chlorine-doped 2H-MoS2 (P63/mmc) at a doping level of 5.8×10²⁰ atoms/cm³ (1.56% S-site substitution) (bulk layered crystal, periodic array of neutral dopants, at the undoped r2SCAN+rVV10 lattice, site symmetry m, no spin-orbit coupling) was studied in LAK on r2SCAN+rVV10 geometries (remark: not checked against measurements; another form is close in energy, and other methods may prefer it), where its Cl share of the CB edge equals 1.6 % and its spin splitting at the bottom of the conduction band (E_minority − E_majority) equals 0.002 eV.